{"formula": "B4 ZnO", "case": "P-for-O substitution, total magnetic moment 0 μB for q = +7 and 1 μB for q = +6", "xc": "DD-r²SCAN", "remark": "it has rearranged away from the named sites; the same atoms are lower as another defect; an unsure charge correction; one vibration describes it poorly; from an extrapolated curve; such values missed their lab check", "Huang-Rhys parameter for charge state +6, from the relaxed geometry of charge state +7": 46}
{"formula": "diamond-cubic Ge", "sg": "Fd-3m", "case": "P substitutional complexed with a C substitutional, total magnetic moment 0 μB for q = +1 and 1 μB for q = 0", "xc": "HSE06", "remark": "a lower electronic state was found; the pair isn't bound at some charges; one vibration describes it poorly; such values missed their lab check", "Huang-Rhys parameter for charge state +1, from the relaxed geometry of charge state 0": 25, "effective vibrational energy ħΩ of the charge +1 state along the +1/0 configuration coordinate [meV]": 34, "effective vibrational energy ħΩ of the charge 0 state along the +1/0 configuration coordinate [meV]": 14}